DFT results

We ran HSE06 ΔSCF on r2SCAN geometries on interstitial Ir in alpha-Al2O3 (R-3c) (charge -1, atom: Al with 5 O at 1.75 to 2.25 Å and 1 Ir at 2.20 Å, 2.2 Å from the defect) (remark: such values missed their lab check, which had only other elements) and found that its Al 2p binding energy shift with respect to the pristine bulk is -1.36 eV.